{"formula": "reactant complex (RC) for the ligand-exchange reaction HfH3F + BH3 → HfH4 + BH2F in the gas phase", "case": "S = 0", "xc": "ωB97X-D3(BJ)", "boron–fluorine distance for the bond that the reaction forms [angstrom]": 3.61, "MBO of the B–F bond that forms in the reaction": 0.00}
{"formula": "InN(11-20) clean surface", "case": "reaction H2O(g) → OH* + H* (dissociative adsorption; OH goes to the In atom and H to the N atom) at two bonded surface atoms (bare In and bare N), A = 1.40 nm² per surface cell", "xc": "RPBE//r2SCAN+rVV10", "remark": "r2SCAN+rVV10 missed its lab check on barriers; a higher saddle may lie on the way", "forward reaction barrier from the adsorbed state [eV]": 0.83, "E_TS relative to separated reactants [eV]": 0.02, "reverse barrier [eV]": 1.08}